Calculated properties

r2SCAN on HSE06 geometries run on theta-Al2O3 (C2/m), Ga on Al's site next to a vacancy of Al, charge -2, spin 1/2, on the Al site with 4 O at a mean 1.77 Å and the Al site with 4 O at a mean 1.77 Å, about C1 symmetry, nucleus: O with 4 Al at 1.80 to 2.07 Å, 2.62 Å from the atom with the most spin finished: CQ(¹⁷O) = -0.89 MHz, spin density integrated over the atom's Voronoi cell = 0.036 electrons
LAK on r2SCAN geometries run on amorphous Ga-Zn-O with Ga:Zn = 1:1, Zn atom (bonded to 5 O; to 4 O without the defect; 2.66 Å from the defect) at interstitial H (charge -1; as a hydroxyl; nearest metals Zn at 2.5 Å, Ga at 2.6 Å, Ga at 2.6 Å, Zn at 2.7 Å and Zn at 2.9 Å) (remark: such values missed their lab check; a learned potential made the glass; metals trap two of the electrons) finished: ⁶⁷Zn quadrupole coupling C_Q (eQV_zz/h) = 20.3 MHz
r2SCAN run on TaC (Fm-3m), Cd migration by the interstitial mechanism (remark: not checked against measurements) finished: migration energy for three-dimensional diffusion = 2.90 eV, dissolution energy of Cd at the rate-limiting saddle point (reference: bulk cadmium) = 15.05 eV, relative energy of the true interstitial configuration, referenced to the most stable configuration with the atom on a host site = 1.20 eV, interstitial migration energy Em along a path that never takes a substitutional site = 1.70 eV
DD-r2SCAN run on β-Ga2O3 (C2/m), F on O's site next to a vacancy of Ga, on the Ga site with 4 O neighbours at a mean 1.84 Å and the O site with 3 Ga neighbours at a mean 1.91 Å, net spin 1 μB at charge -1 and 0 μB at charge -2, in a metastable form at charge -1 (remark: such barriers missed their lab check, and real ones can be far lower) finished: electron capture barrier Eb (classical, CCD, initial charge state q = -1) = 0.52 eV, Eb (Marcus), electron capture, q = -1 = 0.57 eV
ωB97M-V//ωB97X-D3(BJ) run on the gas-phase protolysis Ta(NH2)2I3 + NH3 → Ta(NH2)3I2 + HI (remark: this method missed its lab check on activation energies; the saddle lies below the separated products) finished: H(TS) − H(separated reactants) at 298 K on the singlet (S = 0) surface = 18.7 kJ mol⁻¹
harmonic transition-state theory on rev-vdW-DF2 run on reaction Cu(P(CH3)3)(acac)* → Cu(CH3C(O)CHC(CH2)O)(P(CH3)3)* + H* on Al-terminated θ-CuAl2(001) precovered with 5.5 CH3 per nm², 1.83 nm² cell, acac: acetylacetonate (remark: this method missed its lab check on clean surfaces' barriers; the surface itself rearranges; the layer rearranges into a higher form than its reference, and a lower one may exist; may be too fast, as any rise to the separated fragments isn't counted) finished: log10 of the reactive sticking coefficient at 300 °C, neglecting site blocking by the layer = 0.0
transition-state theory on PBEsol with r2SCAN+rVV10's prefactor run on single Ti adatom on Cu(100) with both in-plane lattice constants reduced by 3% (remark: not checked against measurements) finished: surface-diffusion hop rate per path, lowest-barrier direction, 25 °C = 13000 s⁻¹, surface-diffusion hop rate per path, lowest-barrier direction, 100 °C = 620000 s⁻¹, surface-diffusion hop rate per path, lowest-barrier direction, 250 °C = 5.3e+07 s⁻¹, surface-diffusion hop rate per path, lowest-barrier direction, 400 °C = 6.2e+08 s⁻¹
r2SCAN run on NbC (Fm-3m), Li migration by the vacancy mechanism, on Nb's site, paired with a vacancy of Nb finished: Bader charge of Li in the lowest-energy configuration = 0.88 e, m_Li, lowest-energy state = 0 μ_B, relaxation volume Ω_rel of the lowest-energy state = -4.8 Å3, shortest Li-C distance in the lowest-energy state = 2.27 Å
ωB97M-V/SMD//B3LYP-D4 run on Ge–H bond scission by OH⁻(aq) in the SiGe model cluster GeH(SiH3)(OH)–H, 3 extra explicit H2O, [etchant] = 1 M, associative pathway (remark: this method missed its lab check; the change with temperature is unreliable; rough, as its top isn't a saddle; ωB97M-V's barriers for Ge and SiGe are far above those from measured etch rates) finished: log10 of the pseudo-first-order Eyring rate constant per bond in s⁻¹ at 80 °C and 1 mol/L etchant = -2.8
HSE06 ΔSCF on r2SCAN+rVV10 geometries run on α-cristobalite SiO2(101) surface with 4.9 single silanol groups per nm², surface O atom (bonded to Si, and to Y of the adsorbate; accepting an H bond from O; 0.3 Å below the adsorbate-free surface's top heavy atom) beside the adsorbed product of the step O-H* + Y(MeCp)3 → O-Y(MeCp)2* + MeCpH, areal coverage of 0.61 per square nanometer (remark: its lab check passed, but had no case like this; the product may have lower forms) finished: EB(O 1s) (adsorbate-free surface E_vac = 0, calibrated to one experimental line) = 535.70 eV, O 1s binding energy shift relative to the substrate peak = -2.25 eV
rev-vdW-DF2//r2SCAN+rVV10 run on fluorinated (111) surface of bixbyite Y2O3 bearing 3.1 bridging fluorine atoms per square nanometer, etch step *YF2 + *O + HF(g) + HF(g) → *YF2-F + *O-H + HF(g) (HF splitting its H-F bond over YF2 and O, with a second HF as the proton's relay), cell area 1.94 nm² (remark: not checked against measurements; a barrierless path may exist; a higher saddle may lie on the way; no saddle was found) finished: activation energy relative to the start of the reaction path = 1.15 eV
LAK ΔSCF on r2SCAN geometries run on monoclinic HfO2(010) between Pt(111) electrodes, O atom (bonded to 1 Si at 1.68 Å and 2 Hf at 2.06 to 2.17 Å; bonded to the added Si; 3.9 Å into the monoclinic HfO2(010) from the electrode's outer plane) at Si on Hf's site (3.2 Å into the monoclinic HfO2(010) from the electrode's outer plane) in a stack (remark: atoms' shifts narrowly missed their lab check; one small model of the interface; atoms move off their sites; the oxide's binding energies are probably too high) finished: O 1s BE (vs. EF, calibrated to one measured line) = 530.86 eV
r2SCAN run on amorphous In-Zn-O with In:Zn = 2:1, O atom (bonded to 3 In and 1 Zn; to 2 In and 1 Zn without the defect; 2.60 Å from the defect) at an O vacancy holding one H (charge +1; as H on metal; the missing O was bonded to 3 In and 1 Zn; nearest metals Zn at 2.0 Å, In at 2.1 Å, In at 2.2 Å, In at 2.8 Å and In at 3.5 Å) (remark: not checked against measurements; a learned potential made the glass; without the cell's charged background, about 0.2 eV higher per unit of positive charge; with the core hole its sign may differ) finished: O 1s binding energy shift without final-state effects, relative to the O average in the defect-free film = 0.08 eV, change in the atom's initial-state O 1s binding energy on introducing the defect = 0.24 eV
harmonic transition-state theory on RPBE//rev-vdW-DF2 run on elementary step RuHCl(CO)3* + H* → RuCl(CO)3* + H2* on Al/Ru-terminated RuAl(110) (remark: only an estimate, as no saddle converged) finished: log10 of the forward reaction rate per site in s⁻¹ at unit coverages and 200 °C = 4.0, log10 of the forward reaction rate per site in s⁻¹ at unit coverages and 300 °C = 5.9, log10 of the forward reaction rate per site in s⁻¹ at unit coverages and 400 °C = 7.2, log10 of the backward rate constant in site⁻¹ s⁻¹ at 300 °C and unit coverages = 4.4
r2SCAN+rVV10 with HSE06 band edges run on Al4Sb3As (P-43m), interstitial zinc, ordered phase of the alloy (remark: a lower state may be missing; spin-orbit coupling matters here, and is left out) finished: donor level (+/0) above Ev = 0.77 eV, donor level (+/0) below Ec = 0.66 eV
LAK on r2SCAN geometries run on amorphous In-Zn-O with In:Zn = 1:1, O atom (bonded to 1 In and 3 Zn; 3.21 Å from the defect) at an O vacancy holding one H (charge +1; as H on metal; the missing O was bonded to 2 In and 2 Zn; nearest metals Zn at 1.9 Å, In at 2.1 Å, In at 2.2 Å, Zn at 2.3 Å and Zn at 3.0 Å) (remark: such values missed their lab check; a learned potential made the glass) finished: ¹⁷O quadrupole coupling constant (C_Q) = 2.68 MHz
DD-PBE0 on HSE06 geometries run on rocksalt MgO, substitutional hafnium impurity at the magnesium site, charge 0, spin 1, about C2h symmetry, nucleus: O with 5 Mg at 2.03 to 2.18 Å and 1 Hf at 2.21 Å, 2.21 Å from the atom with the most spin, mean of 2 alike finished: isotropic hyperfine parameter a for ¹⁷O = -6.48 MHz, anisotropic ¹⁷O hyperfine coupling constant b (A∥ = a + 2b) = -2.51 MHz, CQ(¹⁷O) = 0.59 MHz, spin density integrated over the atom's Voronoi cell = 0.088 electrons
HSE06 at r2SCAN's lattice run on ferroelectric orthorhombic HfO2, complex formed by interstitial hydrogen and interstitial hydrogen, defect charge -2, C1 point symmetry finished: shortest defect bond length d_H-Hf from a single-k-point calculation in the 96-site supercell = 1.902 Å, ⟨d(H–Hf)⟩ over 2 neighbours for the defect's H with the longer nearest Hf separation (96-site supercell, one k-point) = 1.968 Å
LAK on r2SCAN geometries run on amorphous 1:1:2 indium-gallium-zinc oxide, O atom (neighbours Ga at 1.87 Å (which has 3 O), Ga at 1.88 Å (4 O), In at 2.08 Å (4 O); 3.0 Å from the defect) at an O vacancy holding one H (charge 0; as H on metal; the missing O was bonded to 2 Ga and 1 Zn; nearest metals Ga at 1.5 Å, Zn at 2.0 Å, In at 3.0 Å, Zn at 3.2 Å and Zn at 3.3 Å) (remark: not checked against measurements; a learned potential made the glass; this form is never the stable one in HSE06) finished: ¹⁷O a_iso = -85.0 MHz, smallest-magnitude principal value of the ¹⁷O hyperfine tensor = -76.0 MHz, ¹⁷O hyperfine principal value (intermediate in magnitude) = -77.0 MHz, ¹⁷O hyperfine coupling Azz (largest-magnitude principal value) = -103 MHz
ωB97X-D3(BJ) run on gaseous WH((CH3)3CNH)Cp2 finished: magnitude of the dipole moment = 1.95 D
HSE06 ΔSCF run on Si3N4 on the polar faces of GaN, N atom (bonded to 2 H at 1.01 Å and 1 Si at 1.70 Å; bonded to the added H; 1.6 Å into the amorphous Si3N4 from the interface at the N face (000-1) of GaN) at interstitial H (charge +1; 1.9 Å into the amorphous Si3N4 from the interface at the N face (000-1) of GaN) in a stack (remark: atoms' shifts narrowly missed their lab check; one small model of the interface; includes this model's interface dipole) finished: N 1s core-level shift (CLS) from the mean binding energy inside the GaN in the absence of the defect = 1.11 eV
LAK on r2SCAN geometries run on amorphous 4:2:3 indium-gallium-zinc oxide, Zn atom (neighbours O at 1.92, 1.99 and 2.00 Å; H at 1.58 Å; nearest metal In at 3.02 Å; 1.58 Å from the defect) at an O vacancy with one H 3.7 Å away (charge -1; as H on metal; the missing O was bonded to 1 In, 1 Ga and 2 Zn; the metals nearest to the vacant site are Zn at 1.6 Å, In at 2.0 Å, In at 2.2 Å, Zn at 2.3 Å and Ga at 3.0 Å) (remark: such values missed their lab check; a learned potential made the glass; it may ionize in a larger cell; metals trap two of the electrons, and in HSE06 such forms are almost never as stable as charge +1) finished: ⁶⁷Zn quadrupole coupling C_Q (eQV_zz/h) = -20.3 MHz, ηQ = 0.56
harmonic transition-state theory on RPBE//rev-vdW-DF2 run on splitting of surface-bound WBr5 into adsorbed WBr4 and one bromine adatom on the silicon-terminated (112) face of tetragonal WSi2 precovered with 6.4 chlorine atoms per square nanometer, supercell area of 1.24 nm² (remark: the surface itself rearranges; the layer rearranges into a higher form than its reference, and a lower one may exist; the layer has a lower arrangement that the search missed; may include a further rebuilding of the surface; may be too fast, as any rise to the separated fragments isn't counted; the reactant is unbound in this method, so this means little) finished: log₁₀ of the forward rate constant kf (s⁻¹) at 200 °C = 12.3, log₁₀ of the forward rate constant kf (s⁻¹) at 300 °C = 12.3, log₁₀ of the forward rate constant kf (s⁻¹) at 400 °C = 12.3
HSE06-D3(BJ)//r2SCAN+rVV10 run on GaN(0001) with three Cl for every four top Ga atoms, etch step *GaCl2 + *N + HF(g) + H2O(g) → *GaCl2-F + *N-H + H2O(g), where F is shared with Ga (HF splitting its H-F bond over GaCl2 and N, with H2O as the proton's relay), 1.05 nm² supercell (remark: not checked against measurements; other bonds change too; the polar slab has an unscreened field; the product isn't quite the equation's) finished: energy change of reaction, separated reactants to products after desorption = 0.57 eV, final-state energy before desorption, relative to the separated reactants = -0.41 eV, product desorption energy = 0.98 eV
LAK on r2SCAN geometries run on amorphous In-Ga oxide (In:Ga = 1:1), H atom (of a hydroxyl; nearest O at 0.989 and 2.60 Å; its O has Ga at 1.91 Å (which has 5 O), Ga at 1.99 Å (5 O)) at interstitial H (charge -1; as a hydroxyl; nearest metals In at 2.4 Å, Ga at 2.4 Å, Ga at 2.5 Å, Ga at 2.8 Å and Ga at 3.1 Å) (remark: such values missed their lab check, which had only other elements; a learned potential made the glass; it may ionize in a larger cell; metals trap two of the electrons, and in HSE06 such forms are almost never as stable as charge +1) finished: ²H quadrupole coupling C_Q (eQV_zz/h) = 0.237 MHz, ηQ = 0.02
r2SCAN+rVV10 run on Au adatom on W(100) (remark: this method missed its lab check on barriers; the program warned about an electronic state; the slab's magnetism may be an artefact) finished: adatom migration barrier for hopping in the second most favorable direction = 0.493 eV
TASK run on W replacing Ga near the interface of an amorphous Al2O3 layer on amorphous InGaZnO4, 0.6 Å from interface 2 in a-InGaZnO4, coordinated by 5 O (remark: one site in one model; one charge is only metastable; the glass itself may hold the carrier; an unsure charge correction) finished: thermodynamic transition level ε(+2/+1) relative to the valence band maximum of amorphous InGaZnO4 = 2.78 eV
r2SCAN on a learned potential's geometries run on additional Ar atom in a-TiSi, mean across supercells (remark: a learned potential made the glass; too high, as those sites weren't relaxed in DFT) finished: median of E_site − E_min over the other sites = 2.64 eV
BEEF-vdW on rev-vdW-DF2 geometries run on bare NiAl(110), ordered monolayer of the carboxylic acid C19H38O2 (R-COOH → RCOO* + ½ H2, R = octadecyl), 4.33 molecules per nm², 1 per cell (remark: not checked against measurements) finished: SAM formation energy per molecule vs the unfunctionalized surface and gas-phase precursor (negative if exothermic) = -2.57 eV, surface work function prior to functionalisation = 4.90 eV
HSE06 ΔSCF on r2SCAN geometries run on zincblende InP, substitutional scandium impurity at the indium site, charge 0, atom: P with 1 Sc at 2.55 Å and 3 In at 2.56 Å, 2.5 Å from the defect (remark: such values missed their lab check, which had only other elements; one k-point can split like atoms by about 0.3 eV) finished: P 2p binding energy shift with respect to the pristine bulk = -0.26 eV
TASK run on O vacancy with added Cl near the interface of nitrided SiO2 on the polar faces of 4H-SiC, interface 1, 4H-SiC(0001) (Si face) against nitrided a-SiO2, site 0.9 Å into the SiO2 (remark: one site in one model; one charge is only metastable; the same calculation in HSE06 missed its lab check) finished: Et − Ev (0/-1), 4H-SiC = 3.10 eV
r2SCAN run on zircon-type ZrSiO4, substitutional lead impurity at the silicon site (remark: the spin is unsure; this charge state isn't settled) finished: m_loc(Pb), q = +3, PAW-sphere projection = 0.00 μ_B, m_loc(Pb), q = -1, PAW-sphere projection = 0.25 μ_B